Calculated properties

When the reaction Hhfac → hfac* + H* (by O-H scission; Hhfac = hexafluoroacetylacetone (enol)) on bare Mo(110) slab (1.12 nm² periodic slab, gas held at 10 Pa) is calculated with transition-state theory on optB88-vdW//r2SCAN+rVV10 (remark: r2SCAN+rVV10 missed its lab check on sticking probabilities; a lower path may exist; with estimated vibrations), the log10 of the net rate per site in s⁻¹ at 150 °C, for this reaction in the absence of competing ones is 4.1, the log10 of the net rate per site in s⁻¹ at 250 °C, for this reaction in the absence of competing ones is 4.2, the log10 of the net rate per site in s⁻¹ at 350 °C, for this reaction in the absence of competing ones is 4.2 and the log10 of the net rate per site in s⁻¹ at 450 °C, for this reaction in the absence of competing ones is 4.1.

We ran transition-state theory on r2SCAN+rVV10 on the reaction [C5H14NSi]* + Hf(NMe2)4 → NMe2* + [C5H14NSi]Hf(NMe2)3* (Hf(NMe2)4 = tetrakis(dimethylamido)hafnium) at a full inhibitor layer of (dimethylamino)trimethylsilane (bound by SiMe3(NMe2) → SiC5H14N* + ½ H2; 1.9 per nm²) on bare Ru(0001) slab (1.57 nm² periodic slab, gas held at 10 Pa) (remark: not checked against measurements; from a constrained structure, not a true saddle; the product can fall back, so it assumes a further step that takes 1 s; with estimated vibrations) and found that its log10 of the net rate per site in s⁻¹ at 150 °C, for this reaction in the absence of competing ones is -21.3, its log10 of the net rate per site in s⁻¹ at 250 °C, for this reaction in the absence of competing ones is -20.0 and its log10 of the net rate per site in s⁻¹ at 350 °C, for this reaction in the absence of competing ones is -20.0.

When a kink in the A-type step on the (111) surface of Cu (space group Fm-3m) (non-reconstructed (659) vicinal model, 8.8 Å between kinks, 8.3 Å terraces) is calculated with DFT-PBEsol (remark: the same calculation in r2SCAN+rVV10 missed its lab check), the kink creation energy is 141 meV, the estimated mean kink–kink distance for noninteracting thermal kinks at T = 25 °C is 30 nm, the estimated mean kink–kink distance for noninteracting thermal kinks at T = 200 °C is 4.2 nm and the estimated mean kink–kink distance for noninteracting thermal kinks at T = 400 °C is 1.7 nm.

We ran ωB97M-V//r2SCAN+rVV10 on SF6 adsorbed on amorphous SiO2 with 4.1 Si-CH3 per nm² (coverage 0.69 per nm², intact) (remark: not checked against measurements; one small patch, and a learned potential made the glass) and found that its Ead (negative values indicate attraction to the surface) is -0.39 eV.

When hydrogen diffusion along the coincidence-site-lattice interface between rhodium (111) and titanium-terminated TiN(111) (16:13 heterointerface supercell, azimuthal angle 13.9°, misfit strain of -0.4% and -0.4% accommodated in TiN) is calculated with DFT-r2SCAN (remark: this method missed its lab check; an idealized interface), the E_segr vs the solute in its ground-state site in bulk Rh (<0 = bound) is -0.32 eV.

We ran a collision-limit estimate on ωB97M(2)//PBE0-D3(BJ) on the gas-phase reaction GaH2I → GaH2 + I (remark: not checked against measurements) and found that its log10 k∞ (s⁻¹), upper bound, 200 °C is -19.3, its log10 k∞ (s⁻¹), upper bound, 300 °C is -13.2 and its log10 k∞ (s⁻¹), upper bound, 400 °C is -8.9.

When an O vacancy decorated with 2 H near the interface of amorphous SiO2 on amorphous InGaZnO4 (model no. 2) (at a depth of 1.2 Å in amorphous InGaZnO4 from interface 1) is calculated with DFT-HSE06 (remark: one site in one model; the defect moves or rebonds away from this site; a nearby site is lower; a lower structure may be missing; the passivant doesn't stay bonded at the defect; an unsure charge correction; not checked against measurements), the binding energy, positive = bound, referenced to 2 separate H interstitial atoms 5.0 Å into the amorphous InGaZnO4, at EF = EV(a-InGaZnO4) is 0.42 eV and the binding energy (positive if bound) relative to 2 separate atoms of interstitial H 5.0 Å into the amorphous InGaZnO4, Fermi level at the CBM of amorphous InGaZnO4 is 0.42 eV.

When iridium substituting for gallium (Ir_Ga) in InGaZnO4 (space group P2/m) (Ga and Zn ordered in rows, charge +1, spin 1/2, about Cs symmetry, nucleus: In with 6 O at 2.16 to 2.23 Å, 5.0 Å from the atom with the most spin, mean of 2 alike) is calculated with DD-PBE0 on HSE06 geometries, the ¹¹⁵In nuclear quadrupole coupling constant is 187 MHz and the integrated spin magnetization in the atom's Voronoi volume is 0.000 electrons.

We ran ωB97M-V//ωB97X-D3(BJ) on the gas-phase dissociation ZnMe(dmp)⁺ → ZnMe⁺ + dmp (dmp: 3-dimethylaminopropyl) (remark: not checked against measurements) and found that its dissociation energy at 0 K is 3.37 eV.

We ran scalar-relativistic Hartree-Fock on a pair of neutral Na and Ca atoms in vacuum (lowest-energy state found, classical scattering from the repulsive branch, as a function of c.m. collision energy) (remark: not checked against measurements) and found that its σm at 100 eV is 3.03 Å², its σm at 300 eV is 1.51 Å², its σm at 1000 eV is 0.691 Å² and its σm at 3000 eV is 0.286 Å².

When a free-standing Hf0.5Zr0.5O2 slab (parent phase: tetragonal P42/nmc, orientation: (001), cation layers: 6) (Miller indices referred to a 3.6 × 3.6 × 5.2 Å cell, alternating Hf and Zr planes, 2 O replaced by NH per 26 Å² cell on each surface) is calculated with r2SCAN+rVV10 (remark: not checked against measurements; it may have no barrier to the lower form; sensitive to the arrangement of H; only metastable; the k-mesh can miss a band edge), the electron affinity E_vac − EC (bulk EC, avg. of both faces) is 1.59 eV.

When gaseous NiF(dmamp) (name: (1-dimethylamino-2-methyl-2-propoxo)fluoronickel) is calculated with B2GP-PLYP-D3(BJ)//ωB97X-D3(BJ) (remark: not checked against measurements; an electronic state is unsure), the vertical ionization potential is 9.25 eV.

When a defect pair of nitrogen substituting for oxygen and hydrogen at an interstitial site (N_O–H_i) in m-HfO2 (charge +2, at a 3-fold site of O, C1 symmetry, local vibrational mode: the 3rd highest of 3, mainly a stretch of O-N) is calculated with RPBE at r2SCAN's lattice (remark: its lab check passed, but had no case like this), the harmonic vibrational wavenumber is 856 cm^-1.

When an O atom (bonded to 3 Ga; 2.89 Å from the defect) at an O vacancy holding one H (charge +1; as H on metal; the missing O was bonded to 2 Ga and 1 Zn; nearest metals Ga at 1.9 Å, Ga at 2.0 Å, Ga at 3.2 Å, Ga at 3.3 Å and Zn at 3.5 Å) in a-Ga-Zn-O (cation ratio Ga:Zn = 5:1) is calculated with HSE06 on r2SCAN geometries (remark: such values missed their lab check; a learned potential made the glass), the ¹⁷O C_Q is 6.21 MHz.

When an O atom (bonded to 2 In and 2 Zn; 3.98 Å from the defect) at an O vacancy holding one H (charge -1; as H on metal; the missing O was bonded to 2 In, 1 Ga and 1 Zn; nearest metals In at 1.8 Å, In at 1.9 Å, In at 2.7 Å, In at 3.3 Å and Ga at 3.6 Å) in amorphous multicomponent oxide with In, Ga and Zn cations in a mole ratio of 5:1:3 is calculated with DFT-r2SCAN (remark: not checked against measurements; a learned potential made the glass; it may ionize in a larger cell; metals trap two of the electrons, and in HSE06 such forms are almost never as stable as charge +1; without the cell's charged background, about 0.2 eV higher per unit of positive charge; with the core hole its sign may differ), the O 1s BE shift (initial state only) vs. mean O BE of the defect-free film is 0.07 eV and the O 1s binding energy shift in the initial-state approximation, relative to the same atom without the defect is -0.29 eV.

When interstitial N in OsSi (space group Pm-3m) is calculated with RPBE + defect scattering theory (remark: not checked against measurements; spin-orbit coupling would change it), the specific residual resistivity (dilute limit) is 17.1 μΩ cm per at.%.

We ran DD-PBE0 on r2SCAN geometries on an extra Bi atom in organosilicate low-k glass (SiCOH) with one methyl group bonded to each Si (in the 0 charge state, mean over the most stable site of each cell) (remark: not checked against measurements; the glass is a bond-switching model) and found that its solution energy referenced to the isolated Bi atom is 0.37 eV.

We ran DFT-r2SCAN on 3C-SiC (F-43m) with N on 1.56% of the C sites (7.6×10²⁰ cm⁻³) (periodic array of neutral dopants, at the undoped r2SCAN lattice, no spin-orbit coupling) (remark: not checked against measurements) and found that its Fermi level position with respect to the conduction band edge (EF − Ec) is 0.412 eV.

When the oxygen vacancy (V_O) close to the interface of ZnO(11-20) with amorphous Al2O3 (2.1 Å into the amorphous Al2O3 from interface 1, total charge +1, reaction: H in the O vacancy → the vacancy + H on a nearby anion) is calculated with DFT-HSE06 (remark: one path at one site in one model; an end point may not be fully relaxed; not checked against measurements), the ETS − EIS is 2.67 eV.

When an O atom (bonded to 1 Ga and 2 Zn at 1.87 to 2.04 Å) in amorphous In-Ga-Zn oxide (In:Ga:Zn = 1:3:2) (defect-free, quenched sample 7) is calculated with HSE06 on r2SCAN geometries (remark: such values missed their lab check; a learned potential made the glass), the ¹⁷O C_Q is 2.03 MHz.

We ran harmonic transition-state theory on optB88-vdW//rev-vdW-DF2 on the reaction Mo((CH3)3CN)(N(CH3)2)* → Mo(N(CH3)2)* + (CH3)3CN* on Si-terminated Mo5Si3(110) (remark: the same calculation in rev-vdW-DF2 missed its lab check on barriers; no saddle was found on the path) and found that its base-10 logarithm of the per-site reverse rate constant in s⁻¹ at 300 °C and unit coverages is 9.7.

When substitutional magnesium (Mg_Si) in diamond cubic Si (q = -1, S = 1/2, approximately C_3v symmetry) is calculated with PBEsol on HSE06 geometries, the sum of Mg atomic spin populations is 0.09 electrons and the sum of Si atomic spin populations is 0.92 electrons.

We ran DFT (LDA) on Hf0.5Zr0.5O2 in the tetragonal P42/nmc structure with Sc replacing 12.5% of the cations, charge-balanced by vacancies on 3.12% of the O sites (lattice-matched to the polar phase's (111) plane under 0% biaxial strain, own minimum-energy orientation, cation disorder from a single Hf14Zr14Sc4O62 SQS) (remark: the same calculation in r2SCAN+rVV10 missed its lab check) and found that its mean static dielectric constant at fixed strain is 39.7, its static relative permittivity perpendicular to the film plane, strain held fixed, 4-fold axis inclined about 55° to the normal is 36.6, its minimum principal value of the static relative permittivity tensor at fixed strain is 21.5, its intermediate principal component of the static permittivity tensor (clamped) is 43.3 and its greatest principal value of the static relative permittivity tensor at zero strain change is 54.3.

We ran PBEsol (partly with r2SCAN force constants) + T-matrix and Boltzmann transport on ruthenium substituting for boron (Ru_B) in cubic BN (1E20 defects/cc, defect charge +1, free-carrier scattering off) (remark: the same calculation in r2SCAN missed its lab check on dopants that give free carriers; the defect's scattering is probably a little low; from a small supercell, whose images affect the defect strongly) and found that its lattice thermal conductivity κL at 200 K is 437 W/m-K, its lattice thermal conductivity κL at 400 K is 326 W/m-K and its lattice thermal conductivity κL at 600 K is 276 W/m-K.

When I atom elimination from MnI2 upon gas-phase electron capture to leave the MnI⁻ anion is calculated with r2SCAN-D4//ωB97X-D3(BJ) (remark: not checked against measurements), the 0 K thermochemical threshold energy is 2.00 eV.

We ran HSE06 + transition-state theory with r2SCAN prefactors on an O vacancy with two H inside, in amorphous InGaZnO (cation ratio In:Ga:Zn = 1:1:4) (average over sites) (remark: a learned potential made the glass; not checked against measurements) and found that its log10 hop frequency per second over the lowest barrier taking two H bonded to metals to one H bonded to a metal plus a hydroxyl, charge 0, 100 °C is -7.2, its log10 hop frequency per second over the lowest barrier taking two H bonded to metals to one H bonded to a metal plus a hydroxyl, charge 0, 250 °C is -1.6 and its log10 hop frequency per second over the lowest barrier taking two H bonded to metals to one H bonded to a metal plus a hydroxyl, charge 0, 400 °C is 1.7.

We ran scalar-relativistic r2SCAN on a pair of neutral Ru and Hg atoms in vacuum (energetically most favorable electronic state identified) and found that its energy of the highest occupied orbital at an internuclear distance of 0.9 Å is -5.02 eV, its energy of the highest occupied orbital at an internuclear distance of 1 Å is -4.84 eV, its energy of the highest occupied orbital at an internuclear distance of 1.1 Å is -4.64 eV, its energy of the highest occupied orbital at an internuclear distance of 1.2 Å is -4.50 eV, its energy of the highest occupied orbital at an internuclear distance of 1.3 Å is -4.31 eV and its energy of the highest occupied orbital at an internuclear distance of 1.4 Å is -4.19 eV.

We ran r2SCAN+rVV10 on bare Al(110) following hydrogen adsorption, 8.9 × 10¹⁴ cm⁻² H added (0.90 nm² supercell) (remark: a rebuilt layer, which a real surface needn't reach; from a provisional projection) and found that its average ICOHP of the intact Al–Al back bonds before surface modification, for a lifted surface Al that binds 5 added H is -2.68 eV and its ICOHP_avg of the unbroken back bonds to Al following modification (raised surface Al bearing 5 added H) is -0.82 eV.

When polar orthorhombic (Pca21) Hf0.5Zr0.5O2 with Y on 12.5% of the cation sites and compensating vacancies on 3.12% of the O sites (stress-free, one Hf14Zr14Y4O62 SQS, monodomain, 1 = long axis, 3 = polarization direction with fluorite as the nonpolar reference) is calculated with DFT-HSE06 (remark: not checked against measurements), the elastic modulus C44 is 75 GPa, the elastic modulus C55 is 57 GPa and the elastic modulus C66 is 96 GPa.

When an interstitial O2 molecule in 4:1:1 amorphous In-Ga-Zn oxide (ratio In:Ga:Zn) (averaged over sites adjacent to voids, EF at the CBM, relative to O2 gas) is calculated with DFT-HSE06 (remark: a learned potential made the glass; not checked against measurements, and a related check on crystals missed; without dispersion), the E_form, charge state 0 is 1.10 eV, the E_form, charge state -1 is 0.55 eV and the E_form, charge state -2 is 0.21 eV.

When a Zn atom (bonded to 4 O; 3.79 Å from the defect) at an O vacancy holding one H (charge +1; as H on metal; the missing O was bonded to 2 In and 1 Ga; nearest metals In at 2.0 Å, In at 2.4 Å, Ga at 2.4 Å, Ga at 3.2 Å and Zn at 3.5 Å) in amorphous In-Ga-Zn oxide (In:Ga:Zn = 3:1:2) is calculated with LAK on r2SCAN geometries (remark: such values missed their lab check; a learned potential made the glass), the ⁶⁷Zn quadrupole coupling constant (C_Q) is 25.3 MHz.

We ran r2SCAN+rVV10 on the reaction Al-O + H2O → Al-OH + H-O of one molecule with one Al-O bond in HfAl2O5 (amorphous) (attack at Al with 4 O nearest neighbors, breaking a typical 1.75 Å bond to O, which has 1 Al and 2 Hf neighbors and bond angles of 96° and 126° with that bond) (remark: barely checked against measurements; a learned potential made the glass; other bonds change too; probably about 0.2 eV too low, to judge by coupled cluster on molecules; the search is unsure in glasses with a metal; the attacked bond doesn't fully break; includes a lasting rearrangement of the glass) and found that its saddle-point energy (isolated molecule + pristine glass taken as zero) is 1.34 eV.